Computed values

We ran r2SCAN on B₄As₃P (space group P4̄3m, cubic) and found that its harmonic average of the effective mass of holes over crystal directions is 0.237 mₑ, its median of the energy distribution of optical transitions is 6.079 eV and its mixing enthalpy with respect to F4̄3m BP and F4̄3m BAs is 11.50 meV atom⁻¹.

We ran r2SCAN on EuZn₂Ga₂ (space group P4/nmm, tetragonal) and found that its DOS spin polarization near EF is 73.34 % and its max. atomic spin moment ms is 6.819 Bohr magnetons.

We ran r2SCAN on In_Pt (next to 6 Te) in mitrofanovite Pt₃Te₄ (1/12 substitution) and found that its substitution energy is 0.97 eV.

We ran HSE06 on a (010)-oriented surface of BaLaAgS₃ (space group P2₁/m, monoclinic) (6.4 Å thin film) and found that its EA is 2.51 eV.

When the (11-20) surface of Pt2PdNi3 (space group P3m1) (6.7 Å film) is calculated with HSE06 (remark: doubtful), the work function φ is 4.52 eV.

We ran PET-OMat-S (machine-learned potential) on Bi_Sc in rock-salt scandium monosulphide (space group Fm3̄m, cubic) (1/27 substitution) and found that its substitution energy is 4.80 eV.

When InGa3As4 (space group Pmm2) is calculated with r2SCAN, the unit-cell edge length a is 4.076 Å, the cell length b is 8.173 Å and the unit-cell parameter c is 5.785 Å.

When a (001)-oriented surface of Ru₃Rh₂CoAl₆ (space group Immm, orthorhombic) (6.3 Å thin film) is calculated with HSE06, the density of electronic states g(E) within roughly 0.2 eV on either side of the Fermi level is 0.328 states/eV per atom.

When a thin (001)-oriented layer of chromium tetraphosphide (t ≈ 11 Å, outermost P atoms replaced with As) is calculated with PBEsol+DMFT, the calculated band gap is 0.00 eV.

We ran PBEsol on a (112̄0)-oriented surface of YScCSe (space group R3m, rhombohedral) (7.1 Å thin film) and found that its ionization energy is 3.65 eV.

When Ga_Al (next to 3 Al and 5 Au) in Sr₂Au₅Al₅ (space group Pmmm, orthorhombic) (1/10 substitution) is calculated with HSE06, the substitution energy is 0.19 eV.

We ran PBEsol on Hf₄N₃ (space group R3m, rhombohedral) (remark: doubtful: the average over energy may be far from the value at the Fermi level itself, and can even change the other way) and found that its density of electronic states g(E) within roughly 0.4 eV on either side of the Fermi level is 0.426 states/eV per atom.